DFT results

| Crystal | Symmetry | Method | Remark | Energy of mixing ΔE_mix (reference states: Ti2Pt2InSb and Ti2Pt2AlSb, both in space group I-42d) [meV atom⁻¹] |
|---|---|---|---|---|
| Ti4Pt4AlInSb2 | I-4 | revTPSS | doubtful: it includes the strain energy of another functional's geometry | -1.416 |